Simulation summary

Sr4In2N (I41/amd), B substituting for N, 1 in 4 / PET-OMat-S (machine-learned potential) / substitution energy E$_{sub}$ 4.07 eV
InGaB2As4 (P1) / r2SCAN meta-GGA / volume 19.0 A^3/atom
Nb2VMo (F-43m), neutral V vacancy, 32-atom cell, from the pure elements / r2SCAN meta-GGA / energy of formation 3.05 eV
Pt$_9$RuMg$_2$ (P4/mmm) / HSE12 / electronic density of states near the Fermi level (within about 0.4 eV) 0.517 states/eV per atom
In$_3$Co$_2$ (P$\bar{3}$m1), (0001) surface plane, 10.5 Å slab / DFT (PBEsol) / surface energy per unit area 1.23 J m⁻²
Br2GeN6Pb (Pm) / DFT-LDA / computed electronic band gap 2.21 eV
PbRb$_2$O$_3$ (Pnma), substitutional Ga impurity at the Pb site, on 1 of 4 sublattice sites / r2SCAN meta-GGA / length of lattice vector a 5.939 Å / unit cell dimension b 10.76 Å / c lattice constant 7.409 Å / average of the 5 shortest interatomic distances from the doping site 1.963 Å / relative variation of the volume per atom -3.178 %
At$_2$Br, 2D sheet / MS1 / CBM depth below vacuum 4.73 eV
AgCsTeS$_3$ (P2$_1$/c), substitutional Pb impurity at the Ag site, on 1 of 4 sublattice sites / r2SCAN meta-GGA / length of lattice vector a 7.954 Å / unit cell dimension b 10.95 Å / c lattice constant 9.223 Å / average of the 4 shortest interatomic distances from the doping site 2.865 Å / relative variation of the volume per atom 4.065 %
WTa$_4$C$_2$N$_3$ (P3m1), neutral N monovacancy (site 3 of 3), simulation box of 40 atoms / r2SCAN meta-GGA / mean outward relaxation of the nearest neighbours around the defect 0.015 Å / maximum host-atom displacement Δr$_{max}$ 0.034 Å
TlAl$_{11}$Mn$_6$ (Amm2), middle impurity pair / HSE03 (remark: not the ground state; doubtful: it includes the strain energy of another functional's geometry) / E$_{int}$ of the pair (< 0 for attraction) -0.247 eV
Y2NiF8 (C2/m), (110) surface, 11.0 Å film / DFT (PBEsol) / CBM depth below vacuum 3.78 eV
SiN2 (Pa-3), Cr substituting for Si, 1 in 16 / DFT-LDA (remark: doubtful: it includes the strain energy of another functional's geometry) / substitution energy E$_{sub}$ 3.24 eV
Zn$_3$MgCa$_2$Sr$_2$ (Fmmm) / WC (remark: doubtful: it includes the strain energy of another functional's geometry) / excess enthalpy over a mechanical mixture of I4/mmm Sr$_4$MgZn$_3$ and I4/mmm Ca$_4$MgZn$_3$ 8.589 meV/atom
Mo$_4$SSe$_5$Te$_2$ (P3m1), neutral Te monovacancy (site 2 of 2), simulation box of 36 atoms / r2SCAN+D3(BJ) / mean outward relaxation of the nearest neighbours around the defect -0.013 Å / maximum host-atom displacement Δr$_{max}$ 0.029 Å
ZrSiC$_2$ (P3m1), substitutional Ta impurity at the Zr site, on 1 of 9 sublattice sites / WC (remark: doubtful: it includes the strain energy of another functional's geometry) / substitution energy E$_{sub}$ 0.45 eV
BiSO$_3$F (P2$_1$/m) / r2SCAN meta-GGA / E$_f$ -1.55 eV/atom
In2GaAlSe6 (C2/c), (001) surface, 7.9 Å film / HISS (remark: doubtful: it includes the strain energy of another functional's geometry) / surface energy per unit area 0.37 J m⁻²
Ag$_2$CaSr$_2$ (P4/mbm), substitutional Eu impurity at the Sr site, on 1 of 12 sublattice sites / HSE06 hybrid DFT / electronic density of states near the Fermi level (within about 0.4 eV) 0.575 states/eV per atom / DOS spin polarization near E$_F$ 2.24 % / total magnetization of the cell 7.822 Bohr magnetons / largest atomic spin magnetic moment 7.064 Bohr magnetons
Sn$_2$NiIr$_7$Ge$_2$ (Cm) / r2SCAN meta-GGA / electronic density of states near the Fermi level (within about 0.4 eV) 0.625 states/eV per atom / excess enthalpy over a mechanical mixture of C2/m Ir$_7$NiGe$_4$ and C2/m Ir$_7$NiSn$_4$ 5.081 meV/atom
ZnAuZr$_2$ (P4/mmm) / DFT (PBEsol) / C13 123.4 GPa / C33 165.6 GPa / C44 67.95 GPa / VRH Poisson's ratio 0.378
Sn$_3$Ge$_3$Si (Imm2), neutral native Si interstitial, simulation box of 28 atoms / r2SCAN meta-GGA / maximum host-atom displacement Δr$_{max}$ 2.099 Å
RaAs$_2$O$_6$ (P$\bar{3}$1m), neutral As monovacancy, simulation box of 27 atoms / DFT (PBEsol) / total magnetization of the cell 5 Bohr magnetons / largest atomic spin magnetic moment 0.569 Bohr magnetons
CdSn3Te4 (P4/mmm), Sb substituting for Sn (site 1 of 2), 1 in 12 / r2SCAN meta-GGA / substitution energy E$_{sub}$ 0.76 eV